We ran DFT (PBEsol) on tantalum solute at the Σ5 (310)[001] coincidence-site-lattice symmetric tilt boundary in bcc molybdenum (one segregated atom for every 0.78 nm² of boundary) (remark: only its sign in r2SCAN was checked against measurements) and found that its Rice-Wang change in the work of separation per solute atom (negative if embrittling) (solute left where the cleavage finds it) is 0.08 eV. We ran r2SCAN with semicore states on an O atom (bonded to 2 In and 1 Ga at 1.84 to 2.04 Å) in a-InGaZnO4 obtained at a quenching rate of 3 K ps⁻¹ (quenched structure 1, no defects) (remark: such values missed their lab check; a learned potential made the glass) and found that its quadrupole coupling C_Q of ¹⁷O is 5.18 MHz. When the reaction Ta-O-H* + HfCl4 → Ta-O-HfCl3* + HCl (next cycle's ligand exchange; following O-H* + TaCl5 → O-TaCl4* + HCl and then O-TaCl4* + H2O → O-TaCl3(OH)* + HCl and then O-TaCl3(OH)* + H2O → O-TaCl2(OH)2* + HCl and then O-TaCl2(OH)2* + H2O → O-TaCl(OH)3* + HCl and then O-TaCl(OH)3* + H2O → O-Ta(OH)4* + HCl; the grafted Ta is bonded to one O and one OH of the surface) on SiO2(101) surface (α-cristobalite) bearing 4.9 OH/nm² as single silanols (1.63 nm² simulation cell) is calculated with transition-state theory on HSE06-D3(BJ)//r2SCAN+rVV10 (remark: r2SCAN+rVV10 missed its lab check on barriers; a higher saddle may lie on the way; the products lie above the transition state), the log10 of the rate constant of crossing the barrier in s⁻¹ (from the adsorbed state, 100 °C) is -1.0, the log10 of the rate constant of crossing the barrier in s⁻¹ (from the adsorbed state, 200 °C) is 1.9, the log10 of the rate constant of crossing the barrier in s⁻¹ (from the adsorbed state, 300 °C) is 3.8 and the log10 of the rate constant of crossing the barrier in s⁻¹ (from the adsorbed state, 400 °C) is 5.1. We ran PBEsol on r2SCAN geometries on slip by [001] on (100) in RuGa (space group Pm-3m) (remark: not checked against measurements) and found that its unstable stacking fault energy (relaxed only along the normal) is 1332 mJ/m². We ran transition-state theory with Eckart tunneling on ωB97M-V//ωB97X-D3(BJ) on the gas-phase reaction HfCpCl3 + cyclo[OSiH2OSiH2] → Hf(OSiH2OSiH2Cl)CpCl2 (second reactant: a molecular model of a siloxane ring of two Si; surface modeled: silica) (remark: not checked against measurements; overstated, as the saddle lies below the reactants) and found that its log10 of the reaction probability per collision (100 °C, high-pressure limit) is -1.0, its log10 of the reaction probability per collision (200 °C, high-pressure limit) is -2.1, its log10 of the reaction probability per collision (300 °C, high-pressure limit) is -2.8 and its log10 of the reaction probability per collision (400 °C, high-pressure limit) is -3.3. We ran rev-vdW-DF2 on the reaction of adsorbed Ru(CH2CHCHCH2) with adsorbed O to give adsorbed Ru and adsorbed CH2CHCHCH2O on the (10-15) surface of ruthenium (remark: an earlier saddle may be higher) and found that its Ru-C distance in the transition state (breaking bond) is 3.54 Å, its C-O distance in the transition state (forming bond) is 1.96 Å, its magnitude of the transition state's imaginary frequency (rigid slab) is 329 cm-1, its net Bader charge on the adsorbate in the transition state is -0.93 e and its zero-point correction to the forward barrier is -0.01 eV. When the gas-phase reaction Ir(MeCp)(C2H4)2 → Ir(MeCp)(C2H4) + C2H4 is calculated with ωB97M-V//PBE0-D3(BJ) (remark: not checked against measurements), the bond dissociation enthalpy at 298 K is 197.3 kJ/mol, the Gibbs energy of reaction at 298 K and 1 bar is 146 kJ/mol, the Gibbs energy of reaction at 500 K and 1 bar is 110 kJ/mol and the Gibbs energy of reaction at 700 K and 1 bar is 76 kJ/mol. When the reaction SiH3Me → SiH2Me* + H* (opening one of the surface's Si-Ge bonds; SiH3Me = methylsilane) on H-terminated Si0.5Ge0.5(100)-(2×1) (one H per dimer atom) (1.22 nm² periodic slab model) is calculated with r2SCAN+rVV10 (remark: one random arrangement of the alloy), the length of the new Si-Ge bond in the product is 2.39 Å and the length of the new H-Si bond in the product is 1.49 Å. When an unsupported 8-cation-layer HfO2 (-101) slab cleaved from the monoclinic P21/c phase (1×2 surface cell, no adsorbates) is calculated with r2SCAN+rVV10 (remark: the same calculation in HSE06 missed its lab check; the k-mesh can miss a band edge), the ionisation energy (from the bulk band edge, mean of both faces) is 7.04 eV. When N on the O site complexed with an O-site vacancy in tetragonal HfSiO4 (hafnium silicate) (space group I41/amd, tetragonal) (charge 0, spin 1/2, about Cs symmetry, nucleus: Hf with 7 O at 2.04 to 2.23 Å, 3.71 Å from the atom with the most spin) is calculated with DD-PBE0 on HSE06 geometries (remark: this charge is never the stable one; the isotropic part lacks core polarization), the isotropic ¹⁷⁷Hf hyperfine coupling a is 45.8 MHz and the axial ¹⁷⁷Hf hyperfine coupling b (A∥ = a + 2b) is 5.94 MHz. We ran DFT (r2SCAN) on Al substituting for Sc at the coincidence interface of Al3Sc(111) with Si-terminated 3C-SiC(111) (substituting on the most compressed Sc site, one antisite atom per 1.16 nm², matched at 4:13 surface cells, rotated by 13.9°, SiC strained by 4.1% and 4.1%) (remark: not checked against measurements; an idealized interface, with no sites tried inside the SiC) and found that its segregation energy from a substitutional site in bulk Al3Sc (negative if bound) is -1.34 eV. We ran PBEsol on HSE06 geometries on S on the N site in beta-silicon nitride (charge -2, spin 1/2, on the N site with 3 Si at a mean 1.74 Å, about C1 symmetry, nucleus: Si with 4 N at 1.70 to 1.75 Å, 5.49 Å from the atom with the most spin) (remark: this charge is never the stable one) and found that its net spin on the atom (in its Voronoi cell) is 0.006 electrons. We ran PBEsol on HSE06 geometries on interstitial C complexed with interstitial H in c-silicon (charge 0, spin 1/2, about C1 symmetry, nucleus: Si with 1 C at 1.84 Å and 2 Si at 2.28 Å, with the most spin) and found that its net spin on the atom (in its Voronoi cell) is 0.303 electrons. We ran PBE0-D3(BJ)//ωB97X-D3(BJ) on the gas-phase dissociative ionization e⁻ + MoCl(PMe3) → Mo(PMe3) + Cl⁺ + 2 e⁻ (remark: not checked against measurements; a ground state's spin is unsure) and found that its thermochemical threshold energy at 0 K is 17.97 eV. We ran scalar-relativistic PBE0 on a pair of neutral C and Ag atoms in vacuum (zero of energy at infinitely separated atoms, lowest electronic state obtained) (remark: not checked against measurements) and found that its interaction energy (0.45 Å apart) is 795.1 eV, its interaction energy (0.5 Å apart) is 595.3 eV, its interaction energy (0.6 Å apart) is 335.6 eV, its interaction energy (0.7 Å apart) is 187.6 eV, its interaction energy (0.8 Å apart) is 107.0 eV and its interaction energy (0.9 Å apart) is 62.68 eV. When the gas-phase dissociative electron attachment e⁻ + B(vinyl)3 → B(vinyl)2 + C2H3⁻ is calculated with CCSD(T)//ωB97X-D3(BJ) (remark: not checked against measurements), the thermochemical threshold energy at 0 K is 4.04 eV. When an In atom (bonded to 6 O; 2.46 Å from the defect) at interstitial H (charge -1; as a hydroxyl; nearest metals In at 2.3 Å, Zn at 2.4 Å, In at 2.5 Å, Zn at 2.5 Å and In at 2.7 Å) in amorphous In-Ga-Zn oxide (In:Ga:Zn = 4:1:1) is calculated with HSE06 on r2SCAN geometries (remark: such values missed their lab check, which had only other elements; a learned potential made the glass; it may ionize in a larger cell; metals trap two of the electrons, and in HSE06 such forms are almost never as stable as charge +1), the quadrupole coupling C_Q of ¹¹⁵In is 275 MHz. When gaseous Fe(CO)3(NH3) (name: amminetricarbonyliron) is calculated with ωB97M-V//ωB97X-D3(BJ) (remark: not checked against measurements; spin-contaminated), the adiabatic electron affinity is 0.44 eV and the anion vertical detachment energy is 1.01 eV. We ran binary-encounter-Bethe (BEB) theory on Hartree-Fock orbitals with an ωB97M-V threshold on gaseous HfClBr3 (name: tribromochlorohafnium) (remark: not checked against measurements; Hartree-Fock's electronic state may differ from DFT's) and found that its peak total electron-impact ionization cross section is 17.5 Å² and its electron energy at the peak of the ionization cross section is 66 eV. We ran ωB97M-V/SMD//B3LYP-D4 on the third intermediate in the aqueous cleavage of the Si-O bond of SiF3-OSiH3 (a cluster model of SiO2) by H2PO4⁻ (3 further explicit waters, etchant at 1 mol/L, associative path; at this point: adduct) and found that its Si-O Wiberg bond order (bond to the leaving group) is 0.49, its intrinsic atomic orbital charge on the central Si is 1.92 e and its intrinsic atomic orbital charge on the leaving O is -0.98 e. When gaseous GeOI2 (name: diiodooxogermanium) is calculated with ωB97M-V//ωB97X-D3(BJ), the O 2p share of the orbital emptied by vertical ionization is 82 %, the I 5p share of the orbital emptied by vertical ionization is 16 % and the root-mean-square radius of the orbital emptied by vertical ionization is 1.6 Å. When SiHOCH3* on Si-terminated NbSi2(10-12) is calculated with RPBE//rev-vdW-DF2 (remark: the same calculation in rev-vdW-DF2 missed its lab check; the surface itself rearranges), the formation energy (against CH4(g), H2O(g), SiH4(g) and H2(g)) is 0.36 eV. When MoO2Cl2 adsorbed on a full inhibitor layer of butylphosphonic acid (bound by BuPO3H2 + OH* → PC4H10O3* + H2O; 5.4 per nm²) on a-Al2O3 slab with 7.2 surface OH per nm² (1.11 nm² periodic slab model) is calculated with optB88-vdW//r2SCAN+rVV10 (remark: not checked against measurements; one patch of a glass that a learned potential made; the reference layer relaxed to a lower form; the slab has a lower form), the molecular adsorption energy (negative if bound) is -0.56 eV. We ran LDA on r2SCAN+rVV10 geometries on the 180° domain wall on the (21-30) plane in wurtzite BeO (an IDB* broken by a kink at every 2.5 cells, which steps forward by shifting these kinks along, with both directions across the polar axis strained by -4%) (remark: not checked against measurements) and found that its wall energy is 339.9 mJ/m² and its barrier for the whole wall to move one step is 272.1 mJ/m². When an O vacancy in a stack of amorphous ZrO2 between TiN(001) electrodes with 5.2 more O per nm² (6.0 Å from the electrode's outer plane at interface 1, in the amorphous ZrO2, at a site bonded to 3 Zr, 8.6×10¹³ per cm²) is calculated with DFT (r2SCAN) (remark: one site in one model; the defect moves or rebonds away from this site; includes another atom's leaving its site; includes a wider rearrangement of the stack; a lone defect's would differ; not checked against measurements), the formation energy at the electrode's Fermi level (against O2 molecules) is 3.99 eV, the scavenging energy to move this site's O into the electrode (negative if favourable) (on an inner site of the electrode's N, which is pushed towards the interface or into it) is 3.79 eV, the scavenging energy to move this site's O into the electrode (negative if favourable) (in a vacancy of N that the electrode already has) is -0.75 eV and the energy to move this site's O to the nearer interface (negative if favourable) is 2.84 eV. We ran HSE06 on r2SCAN geometries on a Zn atom (bonded to 4 O; 2.46 Å from the defect) at an O vacancy holding one H (charge +1; as H on metal; the missing O was bonded to 1 In and 3 Zn; nearest metals Zn at 1.7 Å, In at 2.2 Å, Zn at 2.4 Å, Zn at 2.5 Å and In at 3.3 Å) in amorphous ternary oxide containing indium and zinc in a mole ratio of 1 to 1 (remark: such values missed their lab check; a learned potential made the glass) and found that its quadrupole coupling C_Q of ⁶⁷Zn is 29.7 MHz. We ran DD-r2SCAN on antisite As on the Ga sublattice complexed with a Ga-site vacancy in cubic gallium arsenide (most stable configuration of each charge state) and found that its lowest principal value of the elastic dipole (positive if it expands the crystal) (charge -2, Fermi level at the valence band top) is -5.2 eV, its middle principal value of the elastic dipole (positive if it expands the crystal) (charge -2, Fermi level at the valence band top) is -3.8 eV and its highest principal value of the elastic dipole (positive if it expands the crystal) (charge -2, Fermi level at the valence band top) is -3.0 eV. We ran ωB97M-V//r2SCAN+rVV10 on the reaction Sn* + NH3(g) → Sn(NH3)* at a top Sn atom (originally bonded to 6 F) on SnF4 (001) (in-plane supercell area: 1.65 nm2) (remark: not checked against measurements) and found that its reaction energy of the ligand's uptake is -1.43 eV. When orthorhombic NbNiAs2 (space group Pnma, orthorhombic) (relaxed using the r2SCAN functional, b the shortest axis and c the longest) is calculated with PBEsol + Boltzmann transport with a constant mean free path (remark: the same calculation in r2SCAN missed its lab check), the apparent carrier density from the size of the mean Hall coefficient at 295 K is 2.34 ×10²² cm⁻³ and the Hall mobility at 295 K per nm of mean free path is 1.11 cm²/(V s). We ran B2GP-PLYP-D3(BJ)//ωB97X-D3(BJ) on the gas-phase dissociation GaMe3(OMe2) → GaMe2(OMe2) + CH3 (remark: not checked against measurements) and found that its bond dissociation energy at 0 K is 3.30 eV. When monoclinic Ga2O3 (gallium oxide) (space group C2/m, monoclinic) (β-Ga2O3 structure, b < c < a, β = 104°, (100)[001] shear, other stress components relaxed) is calculated with RPBE (remark: the same calculation in r2SCAN missed its lab check; the crystal gives way abruptly), the ideal shear strength (first peak of the true stress) is 12.3 GPa. We ran ωB97M-V/SMD//B3LYP-D4 on the aqueous cleavage of the Si-N bond of Si(NH2)2(OH)-NHSiH3 (a cluster model of silicon nitride) by HF with H3O⁺ (3 further explicit waters, etchant at 1 mol/L, its parts already together, associative path) (remark: this method missed its lab check; probably overstates the barrier, as another protonated group would leave first; ωB97M-V's Si-N barriers are far below those from measured etch rates) and found that its Gibbs energy barrier at 25 °C (largest rise from the reactants or any minimum reached first) is 33.5 kJ/mol and its log10 of the Eyring rate per bond in s⁻¹ (25 °C, 1 mol/L of preassociated etchant) is 6.9.